Computed values

F-43m InAs host with titanium incorporated at 3.12% of the indium lattice positions (5.6×10²⁰ cm⁻³), periodic array of neutral dopants, at the undoped r2SCAN+rVV10 lattice, site symmetry -42m, no spin-orbit coupling by TASK on r2SCAN geometries (remark: not checked against measurements; another form is close in energy, and other methods may prefer it) -> calculated mean energy of the majority-spin Ti d level in the gap above the valence band edge 0.58 eV, calculated minimum energy of the spin-majority Ti d level in the band gap, measured from the valence band maximum 0.56 eV, calculated E$_{top}$ of the majority-spin Ti d gap level − E$_{VBM}$ 0.63 eV, majority-spin in-gap Ti d level occupation 100 %, share on Ti of the majority-spin Ti d level in the gap 79 %